Computed values

According to r2SCAN, V_O–H complex near the a-SiO2/a-InGaZnO4 interface, model 2 (distance from interface 1 into the amorphous InGaZnO4: 6.6 Å) (remark: one site in one model; one charge is only metastable; the glass itself may hold the carrier; the passivant doesn't stay bonded at the defect; includes a wider rearrangement of the stack; its depth differs with its charge; the same calculation in HSE06 missed its lab check) has a +3/+1 CTL referenced to the VBM of amorphous InGaZnO4 of 1.98 eV.
At the HISS level, an O vacancy with extra NH, near the a-Al2O3/a-InGaZnO4 interface (distance from interface 1 into the amorphous Al2O3: 2.0 Å) (remark: one site in one model; a metastable level in HSE06; the same calculation in HSE06 missed its lab check) shows a +1/0 CTL referenced to the VBM of amorphous InGaZnO4 of 1.50 eV.